Computed values

Sr2FeRhO6 [P4/mmm, #123] (double counting: fixed, kelvin: 600) was studied in PBEsol+DMFT at 600 K with a fixed double counting, where its relative DMFT spectral weight of the magnetic ions at the poorer gap edge (taken as 0 for no gap or a gap set by a wide band) equals 0.0 %.

Chevrel-phase GdMo6S8 was studied in DFT (r2SCAN) (remark: the magnetic order is undecided), where its maximum on-site magnetic moment equals 6.95 μ_B, its magnetisation μ0M equals 0.00 T and its magnitude of the spin polarisation of the Fermi-level density of states equals 0.0 %. In experiments on it, the ordered moment is 6.5 μB (Chevrel, for Gd, z-component, low-temperature saturated, neutron diffraction).

SrAs [P-62m] was studied in r2SCAN+rVV10, where its volume per atom equals 31 Å³ per atom.

Within r2SCAN+rVV10, Rb4BiAs3 [C222_1, #20] is found to have a formation enthalpy of -0.5 eV/atom.

Within hybrid DFT (HSE06), CsHfO2F [P4/mmm, #123] is found to have a calculated electronic band gap of 4.3 eV.

Within r2SCAN+U, ZnMn4O8 [Cm] is found to have a magnetic moment of 0.0 Bohr magnetons per atom.

KZnP [P6_3/mmc, #194] was studied in DFT (r2SCAN), where its calculated electronic band gap equals 1.4 eV.

Within DFT (r2SCAN), PbCdTi2O6 [R-3] is found to have a volume per atom of 14 Å³ per atom.

Within r2SCAN+rVV10, GdSb2O4Cl [P4/mmm, #123] is found to have a volume per atom of 16 Å³ per atom.

Within DFT (r2SCAN), V3Cr3BP2 [P-62m] (no spin) is found to have an elastic shear modulus of 148 GPa and an elastic modulus of 373 GPa.

Li4CuCl5 [P2/m, #10] was studied in DFT-PBEsol, where its calculated density equals 2.65 g/cm3.

Within r2SCAN+U, RbCr2F6 [P2/m, #10] is found to have a formation enthalpy of -3.0 eV/atom.

sulvanite-type Cu3TaS4 was studied in DD-r2SCANH with spin-orbit coupling, where its difference between the lowest direct and fundamental band gaps (E_dir − Eg) in DD-r2SCANH equals 0.53 eV.

DyMgCu2 [Fm-3m] was studied in DFT-PBE, where its volume per atom equals 18 Å³ per atom.

AgHg2GaTe4 [P-4m2] was studied in DFT (r2SCAN), where its magnetic moment equals 0.0 Bohr magnetons per atom.

Within DFT (r2SCAN), Li3CuS2 [R-3c] is found to have a magnetic moment of 0.0 Bohr magnetons per atom.